Simulation summary

At the DFT-r2SCAN level, Ni4Be3B (space group Im-3m) shows a formation energy of -0.4 eV/atom.

At the r2SCAN+rVV10 level, Br6Ca2Sr (space group P321) shows a formation energy of -2.3 eV/atom.

According to DFT-PBE, Li2Si (space group R-3m) has a formation energy of -0.2 eV/atom.

According to DFT-PBE, HfO3Pb (space group Pna21) has a formation energy of -2.5 eV/atom.

According to r2SCAN+rVV10, Bi2MnRh (space group P-3m1) has a formation energy of -0.2 eV/atom.

According to DFT-r2SCAN, MnP2W (space group P63/mmc) has a formation energy of -0.5 eV/atom.

At the r2SCAN+rVV10 level, BCsSbSe3 (space group C2/m) shows a formation energy of -0.6 eV/atom.

According to DFT-r2SCAN, CuO2Tl (space group R-3m) has a formation energy of -0.7 eV/atom.

At the DFT-PBE level, Pb2Pd3S2 (space group Pmma) shows a formation energy of -0.4 eV/atom.

According to r2SCAN+D4, (SOCl2)2(Cl2) (space group P2/c) has a formation energy of -0.6 eV/atom.

At the DFT-r2SCAN level, AlSi2YZn (space group P3m1) shows a formation energy of -0.4 eV/atom.

At the DFT-PBE level, B2CaHfO6 (space group R-3c) shows a formation energy of -2.9 eV/atom.

At the DFT-r2SCAN level, LuPtTh (space group Cmcm) shows a formation energy of -0.8 eV/atom.

At the DFT-HSE06 level, CsO3Pa (space group Pm-3m) shows a formation energy of -3.2 eV/atom.

At the DFT-r2SCAN level, UZrN2 (space group I41/amd) shows a formation energy of -1.7 eV/atom.

At the r2SCAN+U level, Ba2MnTcO6 (space group R-3m) shows a formation energy of -2.5 eV/atom.

According to DFT-r2SCAN, La8TiP (space group C2) has a formation energy of -0.2 eV/atom.

According to DFT-PBE, antiperovskite Er3InN has a formation energy of -1.0 eV/atom.

According to DFT-r2SCAN, As2BeTi6 (space group P-62m) has a formation energy of -0.7 eV/atom.

At the DFT-r2SCAN level, Th2V4O13 (space group I4/mmm) shows a formation energy of -3.0 eV/atom.

Measurements on CaTe (Fm-3m) find a formation enthalpy of -1.37 eV/atom. At the DFT-PBE level, rocksalt CaTe (space group Fm-3m) shows a formation energy of -1.7 eV/atom.

According to DFT-r2SCAN, full-Heusler Fe2GeTi (space group Fm-3m) has a formation energy of -0.3 eV/atom.

At the DFT-r2SCAN level, FeKS2 (space group C2) shows a formation energy of -0.9 eV/atom.

According to DFT-r2SCAN, LaMgAl2 (space group Cmmm) has a formation energy of -0.4 eV/atom.

According to DFT-r2SCAN, Ag2O6RuTa (space group R-3) has a formation energy of -1.5 eV/atom.

At the DFT-r2SCAN level, SrAg2 (space group P6/mmm) shows a formation energy of -0.3 eV/atom.

At the DFT-r2SCAN level, CrNbN (space group P4/nmm) shows a formation energy of -0.8 eV/atom.

According to DFT-PBEsol, GeO6ThTi (space group Cm) has a formation energy of -2.9 eV/atom.

According to r2SCAN+rVV10, LiS2Sb (space group Cc) has a formation energy of -0.8 eV/atom.

According to r2SCAN+U+rVV10, CsF7W2 (space group P4/mmm) has a formation energy of -2.6 eV/atom.

At the DFT-r2SCAN level, AgAuF8Rb2 (space group Fmmm) shows a formation energy of -1.9 eV/atom.

At the optB86b-vdW level, ISb (space group C2/m) shows a formation energy of -0.2 eV/atom.